We ran r²SCAN+rVV10 on monoclinic InGa2Se2S (#8) and found that its net magnetic moment is 0.0 μB per atom.